Computed values

r2SCAN meta-GGA run on monoclinic In₅GaN₅As (space group Cm) finished: volume per atom = 17 A^3/atom
r2SCAN meta-GGA run on beta-AgBiSe₂, at 6 GPa finished: strong-absorption onset (α = 10 μm⁻¹) = 1.620 eV, optical reflectivity at a wavelength of 589 nm = 60.12 %, real part of the complex refractive index at 589 nm = 6.927, imaginary part of the refractive index at 589 nm = 2.577, real part of the complex refractive index at 193 nm = 1.076, imaginary part of the refractive index at 193 nm = 1.594
DFT-LDA run on hexagonal nickel antimonide (Ni₃Sb) (space group P6₃/mmc) (remark: doubtful: it includes the strain energy of another functional's geometry) finished: E_f = -0.1 eV atom⁻¹; vs expt.: Ni3Sb (δ, Pmmn): formation enthalpy = -75.3 kJ/mol
DFT (PBEsol) run on tetragonal CrRh₆Ag intermetallic (space group P4/mmm) finished: density of states N(E) averaged over approximately EF ± 0.2 eV = 1.057 states/eV per atom, near-EF spin polarization = 12.29 %, modulus of rigidity (Hill average) = 134.1 GPa, modulus of elasticity (Hill average) = 342.6 GPa, stiffness matrix element C11 = 384.8 GPa, stiffness matrix element C12 = 206.8 GPa
r2SCAN meta-GGA run on hexagonal Hf₂Zr₂Al₃ intermetallic (space group P6/mmm), +2% biaxial strain in the (0001) plane finished: density of states N(E) averaged over approximately EF ± 0.2 eV = 0.431 states/eV per atom, strain energy = 11.75 meV per atom, average of the two in-plane principal stresses (tension taken as positive) = 4.768 GPa
HSE06 hybrid DFT run on ScTiPbN (space group P-3m1) finished: E_f = -1.1 eV atom⁻¹
r2SCAN meta-GGA run on tetragonal tantalum tungsten germanide (Ta₂WGe₂) (space group P4/mbm) finished: stiffness matrix element C33 = 289.0 GPa, stiffness matrix element C44 = 136.9 GPa, Poisson's ratio (Hill) = 0.288, polycrystalline longitudinal sound velocity = 5.019 km/s, isotropic aggregate VS = 2.739 km/s, ΘD (elastic) = 360.6 K
DFT-LDA run on cubic Kr (space group Fm-3m) finished: effective mass of electrons = 0.40 m_e; vs expt.: Kr (solid, Fm-3m): electron mass = 0.5 m_e (from Wannier series of methyl iodide impurity, impurity absorption spectra)
HSE06+D3(BJ) run on triclinic hafnium tin selenide (HfSnSe₄) (space group P-1), P-1 order with 50% unlike pairs finished: computed band gap = 1.1 eV
HSE06 hybrid DFT run on trigonal MgYRh₂Sn₂ intermetallic (space group P-3m1) finished: lowest optical phonon frequency at Γ (imaginary shown as negative) = 91.48 cm-1
r2SCAN-L run on orthorhombic Pd₅Bi intermetallic (space group Cmme) finished: density of states N(E) averaged over approximately EF ± 0.4 eV = 0.761 states/eV per atom
rVV10 run on monoclinic C₂H₆Cl₂SO (space group P2₁), at 6 GPa (remark: without LO-TO splitting) finished: highest optical phonon frequency at Γ = 3155 cm-1
optPBE-vdW run on hexagonal potassium barium molybdenum telluride (KBaMo₆Te₆) (space group P-6) finished: volume per atom = 27 A^3/atom
r2SCAN meta-GGA run on triclinic CoNiAl₁₂ intermetallic (space group P-1), -1.2% uniaxial strain along [001] finished: volume per atom = 15 A^3/atom
DFT (PBEsol) run on monoclinic Mg₆Te₅Se (space group C2/m) finished: ΘD (elastic) = 301.9 K
PET-OMat-S (machine-learned potential) run on monoclinic Mn₃CoPtNi₅ intermetallic (space group Pm) finished: compression modulus = 173 GPa
PET-OMat-S (machine-learned potential) run on orthorhombic titanium nickel silicide (TiNiSi₃) (space group Cmmm) (remark: without LO-TO splitting) finished: highest optical phonon frequency at Γ = 532 cm-1
PET-OMAD-S (machine-learned potential) run on rhombohedral B₆Bi (space group R-3m) (remark: without LO-TO splitting) finished: highest optical phonon frequency at Γ = 967 cm-1
PET-MAD-S 1.6 (machine-learned potential) run on rhombohedral PtAuAg₂ intermetallic (space group R-3m) finished: volume per atom = 17 A^3/atom
DFT (PBEsol) run on hexagonal hafnium zinc gallium nitride (Hf₄ZnGaN₂) (space group P-6m2) finished: volume per atom = 15 A^3/atom
DFT (PBEsol) run on monoclinic Pd₆Au₅Cd intermetallic (space group P2/m) finished: E_f = -0.2 eV atom⁻¹
HSE06+D3 run on trigonal hafnium tin selenide (HfSn₄Se₁₀) (space group P-3m1), -3% uniaxial strain along [1-100] finished: volume per atom = 26 A^3/atom
DFT-LDA run on Ni7Al (space group I4/mmm) finished: computed band gap = 0.0 eV
r2SCAN meta-GGA run on Co5Hg (space group Cmmm) finished: net magnetization = 1.5 μ_B/atom
r2SCAN meta-GGA run on monoclinic In₂Ga₂Al₂AsN₅ (space group C2) finished: density ρ = 5.652 g/cm³, mean NN distance = 2.012 angstrom, lattice constant a = 6.803 angstrom, lattice parameter b = 28.71 angstrom, lattice parameter c = 4.820 angstrom, β (conventional cell) = 134.8 deg
PET-OMat-S (machine-learned potential) run on ZrSi5Ge6 (space group C222) finished: lowest optical phonon frequency at Γ (imaginary shown as negative) = 58.33 cm-1
r2SCAN meta-GGA run on Sr2Ru2CP2 (space group C2/m) finished: average Ru-site bond length (first coordination sphere) = 1.873 angstrom
DFT-LDA run on trigonal nickel rhodium fluoride (NiRhF₆) (space group P-3) (remark: doubtful: it includes the strain energy of another functional's geometry) finished: E_f = -1.8 eV atom⁻¹
vdW-DF3-opt1 run on orthorhombic C₈O₄Te₂ (space group Pnnm), +3% biaxial strain in the (001) plane finished: computed band gap = 0.9 eV
r2SCAN meta-GGA run on tetragonal ordered Sr₃Sn₀.₅Si₀.₅O (space group P4/mmm) finished: density ρ = 4.417 g/cm³, mean NN distance = 2.757 angstrom, lattice constant a = 7.211 angstrom, lattice parameter c = 5.093 angstrom, Sr-site bond length averaged over the 2 nearest neighbours = 2.549 angstrom
MACE-MPA-0 (machine-learned potential) run on monoclinic Y₃Co₂Sn₃ intermetallic (space group C2/m) finished: compression modulus = 73 GPa
DD-r2SCANH run on monoclinic rubidium barium cadmium sulfide (Rb₂BaCd₂S₄) (space group C2/m), on the lattice of Cs2BaCd2S4 finished: computed band gap = 3.5 eV